Simulation summary

TiAuAg2 in P4/mmm by GGA-PBE -> calculated energy gap 0.0 eV